Simulation summary

Q: What does optB88-vdW//r²SCAN+rVV10 give for the reaction [C6H5N]H* + Ru(EtCp)2 → [C6H5N]Ru(EtCp)* + EtCpH (Ru(EtCp)2 = bis(ethylcyclopentadienyl)ruthenium) at a full inhibitor layer of aniline (bound by aniline → C6H6N* + H*; 1.4 per nm²), less one molecule per cell, on amorphous SiO2 after drying, with exposed, strained Si and a free OH coverage of 1.4 per nm² (slab cell with a surface area of 1.45 nm²) (remark: not checked against measurements; one patch of a glass that a learned potential made; the slab has a lower form)?
A: The energy of the transition state with respect to the separated reactants is 1.53 eV, the ΔE_rxn (separated reactants → adsorbed products) is 0.46 eV and the ΔEr for non-interacting reactants going to non-interacting products is 1.81 eV.

Q: What does ωB97M-V//r²SCAN+rVV10 give for the reaction O-H* + SiHCl3 → O-SiHCl2* + HCl on a-Al2O3 with an OH site density of 7.2 sites/nm² (slab cell with a surface area of 1.11 nm²) (remark: r2SCAN+rVV10 missed its lab check on barriers; a lower path may exist; an adduct forms first, over the path's highest saddle; one patch of a glass that a learned potential made; other bonds change too; the slab has a lower form)?
A: The transition-state energy (relative to the separated reactants, after an earlier step) is -0.97 eV.

Q: What does r²SCAN+rVV10 give for the reaction Ru(EtCp)(NC4H4) → C11H12NRu* + H* (by C-H scission, on the surface's metal atoms; Ru(EtCp)(NC4H4) = (ethylcyclopentadienyl)(pyrrolyl)ruthenium) at a full inhibitor layer of acetic acid (bound by AcOH → C2H3O2* + ½ H2; 5.6 per nm²), less one molecule per cell, on TiN (100), bare (slab cell with a surface area of 1.78 nm²) (remark: not checked against measurements; from a constrained structure, not a true saddle)?
A: The energy of the transition state with respect to the separated reactants is 0.35 eV and the ETS(inhibited) − ETS(uninhibited), each at its best site is 0.88 eV.

Q: What does r²SCAN+rVV10 give for the reaction C5H9O2* + H2 → tBuCOOH + H* at a full inhibitor layer of pivalic acid (bound by tBuCOOH → C5H9O2* + ½ H2; 3.8 per nm²) on clean Ru(0001) (slab cell with a surface area of 1.57 nm²) (remark: this method missed its lab check on layers' densities and losses)?
A: The energy of the transition state with respect to the separated reactants is 0.11 eV, the ΔE_rxn (separated reactants → adsorbed products) is -0.28 eV, the ΔEr for non-interacting reactants going to non-interacting products is 0.90 eV and the ΔE_des (gaseous product) is 1.19 eV.

Q: What does rev-vdW-DF2//r²SCAN+rVV10 give for the reaction Hf(NMe2)4 → HfC8H24N4(H)* (in which the surface's O-H bond parts, with what it took from the surface in brackets; Hf(NMe2)4 = tetrakis(dimethylamido)hafnium) at a full inhibitor layer of benzoic acid (bound by PhCOOH + OH* → C7H5O2* + H2O; 5.0 per nm²) on a-HfO2 with an OH site density of 6.7 sites/nm² (slab cell with a surface area of 1.19 nm²) (remark: not checked against measurements; a surface atom is drawn up, over an unknown barrier; from a constrained structure, not a true saddle; one patch of a glass that a learned potential made)?
A: The energy of the transition state with respect to the separated reactants is 3.17 eV and the transition-state energy relative to the adsorbed state is 3.82 eV.

Q: What does r²SCAN+rVV10 give for the reaction [C4H9S]* + Si(NCO)4 → NCO* + [C4H9S]Si(NCO)3 at a full inhibitor layer of butanethiol (bound by BuSH → C4H9S* + ½ H2; 6.1 per nm²), less one molecule per cell, on clean Cu(111) (slab cell with a surface area of 1.48 nm²) (remark: not checked against measurements)?
A: The energy of the transition state with respect to the separated reactants is 1.33 eV, the transition-state energy relative to the adsorbed state is 2.09 eV, the ΔE_rxn (separated reactants → adsorbed products) is 0.15 eV and the ΔEr for non-interacting reactants going to non-interacting products is 0.96 eV.

Task: estimate the HSE06-D3(BJ)//r²SCAN+rVV10 result for the reaction [C4H9S]* + MoCl5 → Cl* + [C4H9S]MoCl4 at a full inhibitor layer of butanethiol (bound by BuSH + OH* → C4H9S* + H2O; 3.1 per nm²), less one molecule per cell, on a-Ta2O5 with an OH site density of 4.7 sites/nm² (slab cell with a surface area of 1.27 nm²) (remark: not checked against measurements; one patch of a glass that a learned potential made; the slab has a lower form).
Answer: energy of the transition state with respect to the separated reactants -1.61 eV, transition-state energy relative to the adsorbed state 0.00 eV, ΔE_rxn (separated reactants → adsorbed products) -1.71 eV and ΔEr for non-interacting reactants going to non-interacting products -0.57 eV

Q: What does optB88-vdW//r²SCAN+rVV10 give for the reaction Hf(NMe2)4 → HfC6H18N3* + C2H6N* (Hf(NMe2)4 = tetrakis(dimethylamido)hafnium) at a full inhibitor layer of aniline (bound by aniline → C6H6N* + ½ H2; 3.9 per nm²) on (110) face of molybdenum with a half monolayer of atomic oxygen adsorbed in threefold hollow positions (2×1 periodicity) (slab cell with a surface area of 1.82 nm²) (remark: not checked against measurements; from a constrained structure, not a true saddle; the inhibitors move aside, over an unknown barrier)?
A: The energy of the transition state with respect to the separated reactants is 3.63 eV and the transition-state energy relative to the adsorbed state is 4.60 eV.

Task: estimate the optB88-vdW//r²SCAN+rVV10 result for the reaction O-H* + MoO2Cl2 → O-MoO2Cl* + HCl at a full inhibitor layer of pyridine (bound by pyridine → C5H4N* + H*; 2.0 per nm²) on amorphous MoO3 with 4.1 OH per nm² (a model of molybdenum's native oxide) (1.46 nm² cell) (remark: not checked against measurements; from a constrained structure, not a true saddle; one patch of a glass that a learned potential made).
Answer: energy of the transition state with respect to the separated reactants -1.06 eV and ETS(inhibited) − ETS(uninhibited), each at its best site -1.06 eV

Task: estimate the r²SCAN+rVV10 result for the reaction [C4H9S]* + MoCl5 → Cl* + [C4H9S]MoCl4 at a full inhibitor layer of butanethiol (bound by BuSH → C4H9S* + ½ H2; 5.3 per nm²) on (110) face of tungsten with a half monolayer of atomic oxygen adsorbed in threefold hollow positions (2×1 periodicity) (slab cell with a surface area of 1.70 nm²) (remark: not checked against measurements; a higher saddle may lie on the way; an inhibitor lifts off the surface, over an unknown barrier; from a constrained structure, not a true saddle).
Answer: energy of the transition state with respect to the separated reactants 0.03 eV

Task: estimate the rev-vdW-DF2//r²SCAN+rVV10 result for the reaction Ru(tmm)(CO)3 → Ru(tmm)(CO)2* + CO* (Ru(tmm)(CO)3 = tricarbonyl(trimethylenemethane)ruthenium) at a full inhibitor layer of pyridine (bound by pyridine → C5H4N* + ½ H2; 4.2 per nm²), less one molecule per cell, on clean Pt(111) (slab cell with a surface area of 1.67 nm²) (remark: not checked against measurements; the inhibitors move aside, over an unknown barrier; the top may be a constrained point on the way into the layer).
Answer: energy of the transition state with respect to the separated reactants 0.17 eV and ETS(inhibited) − ETS(uninhibited), each at its best site 3.17 eV

Task: estimate the ωB97M-V//r²SCAN+rVV10 result for the reaction Ru(acac)2(CO)2 → Ru(acac)(CO)2* + acac* (Ru(acac)2(CO)2 = bis(acetylacetonato)dicarbonylruthenium) on hydroxylated monoclinic ZrO2(-111) with 4.5 bridging OH nm⁻² (slab cell with a surface area of 1.33 nm²) (remark: r2SCAN+rVV10 missed its lab check on barriers; a higher saddle may lie on the way).
Answer: energy of the transition state with respect to the separated reactants -0.90 eV

Task: estimate the HSE06-D3(BJ)//r²SCAN+rVV10 result for the reaction Ru(EtCp)2 → Ru(EtCp)* + EtCp* (Ru(EtCp)2 = bis(ethylcyclopentadienyl)ruthenium) at a full inhibitor layer of (dimethylamino)trimethylsilane (bound by SiMe3(NMe2) + H* → SiC3H9* + C2H7N; 2.8 per nm²) on hydroxylated wurtzite ZnO(0001) (5.6 bridging OH/nm²) (slab cell with a surface area of 1.44 nm²) (remark: not checked against measurements; from a constrained structure, not a true saddle; other bonds change too; the polar slab has an unscreened field).
Answer: energy of the transition state with respect to the separated reactants 5.35 eV, transition-state energy relative to the adsorbed state 5.90 eV and ETS(inhibited) − ETS(uninhibited), each at its best site 4.82 eV

Task: estimate the rev-vdW-DF2//r²SCAN+rVV10 result for the reaction Ge-H* + RuO4 → Ge-(RuO4·H)* on Si0.5Ge0.5(100)-(2×1), with one H on each dimer atom (1.22 nm² cell) (remark: r2SCAN+rVV10 missed its lab check on barriers; one random arrangement of the alloy).
Answer: energy of the transition state with respect to the separated reactants -0.35 eV

Q: What does rev-vdW-DF2//r²SCAN+rVV10 give for the reaction C3H9Si* + H2 → C3H10Si + H* at a full inhibitor layer of (dimethylamino)trimethylsilane (bound by SiMe3(NMe2) + H* → SiC3H9* + C2H7N; 2.8 per nm²) on wurtzite CoO(0001) with 5.7 bridging OH per nm² (a model of native cobalt oxide) (slab cell with a surface area of 1.40 nm²) (remark: r2SCAN+rVV10 missed its lab check on layers' densities and losses; this method nearly closes the oxide's gap)?
A: The energy of the transition state with respect to the separated reactants is 1.35 eV, the largest local barrier along the path, from an on-path minimum is 1.15 eV, the ΔE_rxn (separated reactants → adsorbed products) is 0.90 eV, the ΔEr for non-interacting reactants going to non-interacting products is 1.49 eV and the ΔE_des (gaseous product) is 0.60 eV.

Q: What does r²SCAN+rVV10 give for the reaction MoO2Cl2 → MoOCl2* + O* at a full inhibitor layer of butylphosphonic acid (bound by BuPO3H2 → PC4H10O3* + ½ H2; 5.4 per nm²) on bare Co(0001) (1.47 nm² cell) (remark: not checked against measurements; a higher saddle may lie on the way; an unconfirmed saddle; the inhibitors move aside, over an unknown barrier; the top may be a constrained point on the way into the layer)?
A: The energy of the transition state with respect to the separated reactants is 2.28 eV, the transition-state energy relative to the adsorbed state is 2.69 eV and the ETS(inhibited) − ETS(uninhibited), each at its best site is 4.28 eV.

Q: What does rev-vdW-DF2//r²SCAN+rVV10 give for the reaction [C4H9S]* + Hf(NMe2)4 → NMe2* + [C4H9S]Hf(NMe2)3 (Hf(NMe2)4 = tetrakis(dimethylamido)hafnium) at a full inhibitor layer of butanethiol (bound by BuSH + NH2* → C4H9S* + NH3; 3.4 per nm²) on silicon (100)-(2×1) surface in which every dimer carries one NH2 group and one hydrogen atom (NH2 always on the same side of the row) (slab cell with a surface area of 1.18 nm²) (remark: not checked against measurements)?
A: The energy of the transition state with respect to the separated reactants is 1.62 eV, the transition-state energy relative to the adsorbed state is 2.22 eV, the ΔE_rxn (separated reactants → adsorbed products) is -0.89 eV and the ΔEr for non-interacting reactants going to non-interacting products is 0.03 eV.

Q: What does rev-vdW-DF2//r²SCAN+rVV10 give for the reaction Ru(chd)(CO)3 → Ru(CO)3* + chd* (Ru(chd)(CO)3 = tricarbonyl(1,3-cyclohexadiene)ruthenium) on model Ru native oxide: disordered RuO2 overlayer on Ru(0001), 3.8 OH per nm² (slab cell with a surface area of 1.57 nm²) (remark: r2SCAN+rVV10 missed its lab check on barriers; its electronic state is in doubt; one patch of a glass that a learned potential made; the saddle may be that of another motion)?
A: The energy of the transition state with respect to the separated reactants is 0.86 eV.

Task: estimate the HSE06-D3(BJ)//r²SCAN+rVV10 result for the reaction Ge-H* + MoF6 → Ge-F* + MoHF5 on Ge(100)-(2×1):H with one H per dimer atom (slab cell with a surface area of 1.28 nm²) (remark: r2SCAN+rVV10 missed its lab check on barriers; a higher saddle may lie on the way; the path was followed in a higher electronic state).
Answer: energy of the transition state with respect to the separated reactants 0.31 eV

Q: What does r²SCAN+rVV10 give for the reaction O-H* + MoO2Cl2 → O-MoOCl2(OH)* on La2O3(0001) (hexagonal, hydroxylated, 10.0 OH/nm²) (slab cell with a surface area of 1.20 nm²) (remark: this method missed its lab check on barriers; a higher saddle may lie on the way; other bonds change too; the saddle may be that of another motion; the slab has a lower form; the surface has many forms, and lower ones may exist)?
A: The energy of the transition state with respect to the separated reactants is -2.28 eV.

Task: estimate the rev-vdW-DF2//r²SCAN+rVV10 result for the reaction [C6H5N]H* + HfCl4 → [C6H5N]HfCl3* + HCl at a full inhibitor layer of aniline (bound by aniline → C6H6N* + ½ H2; 3.4 per nm²) on bare W-terminated (0001) WC (slab cell with a surface area of 0.88 nm²) (remark: not checked against measurements; from a constrained structure, not a true saddle; the layer has a lower form; the products lie above the transition state).
Answer: energy of the transition state with respect to the separated reactants 0.42 eV

Task: estimate the ωB97M-V//r²SCAN+rVV10 result for the reaction [C6H5O]* + Hf(NMe2)4 → NMe2* + [C6H5O]Hf(NMe2)3 (Hf(NMe2)4 = tetrakis(dimethylamido)hafnium) at a full inhibitor layer of phenol (bound by phenol → C6H5O* + H*; 1.7 per nm²) on amorphous Si3N4 with 4.3 NH2 and 4.3 NH per nm² (1.16 nm² cell) (remark: not checked against measurements; from a constrained structure, not a true saddle; its edge-sharing tetrahedra may be unusually reactive; one patch of a glass that a learned potential made; the slab has a lower form).
Answer: energy of the transition state with respect to the separated reactants 0.58 eV and transition-state energy relative to the adsorbed state 1.82 eV